Computed values

CH3CCH_ads → CH3CC_ads + H_ads step on the Ru/Si-terminated surface of CsCl-type RuSi(110)
functional: harmonic transition-state theory on rev-vdW-DF2
remark: this method missed its lab check on barriers
log10 of the forward rate constant in s⁻¹ at 200 °C: 5.4
log10 of the forward rate constant in s⁻¹ at 300 °C: 6.9
log10 of the forward rate constant in s⁻¹ at 400 °C: 8.0
log10(k_rev/s⁻¹) at 300 °C, per site at unit coverages: 7.3
reactive sticking coefficient at 300 °C (log10): 0.0

wurtzite ZnO (space group P63mc), N on O's site
functional: DD-RSH-CAM
remark: this method missed its lab check on levels
emission FWHM at 300 K for hole capture in charge state -1: 0.55 eV

bare TiN(100), bis(tert-butylimido)bis(dimethylamido)molybdenum adsorbed, 1.78 nm² cell
functional: r2SCAN+rVV10
nearest-neighbor distance from the molecule's N to surface Ti: 1.93 angstrom
nearest-neighbor distance from the molecule's Mo to surface N: 2.06 angstrom
largest Mo-N bond stretch on adsorption: 16 %
q_Bader of the adsorbed molecule: -1.49 e

reduced-density amorphous InGaZnO4 (ρ = 5.53 g cm⁻³), O atom (bonded to 1 In, 1 Ga and 1 Zn; 3.85 Å from the defect) at interstitial H (charge -1; as a hydroxyl; nearest metals Ga at 2.3 Å, Zn at 2.6 Å, In at 2.8 Å, In at 2.8 Å and Zn at 2.9 Å)
functional: DFT (r2SCAN)
remark: not checked against measurements; a learned potential made the glass; it may ionize in a larger cell; metals trap two of the electrons, and in HSE06 such forms are almost never as stable as charge +1; includes a lasting rearrangement of the glass; without the cell's charged background, about 0.2 eV higher per unit of positive charge; with the core hole its sign may differ
initial-state ΔBE(O 1s) vs. the O mean in the defect-free film: -0.03 eV
initial-state O 1s core-level shift (CLS) from the same atom's binding energy in the pristine structure: 0.12 eV